Simulation summary

- Zr [P6_3/mmc, No. 194], interstitial B, p(B2H6) = p(H2) = 1 bar, assuming no compound formation: r²SCAN+rVV10 on rescaled r²SCAN geometries (remark: the same calculation in r2SCAN missed its lab check on heats of solution; beyond the dilute limit, so only a formal value) log10 of the boron solubility (atoms per host atom) at 100 °C 15.8, log10 of the boron solubility (atoms per host atom) at 400 °C 11.1, log10 of the boron solubility (atoms per host atom) at 800 °C 9.0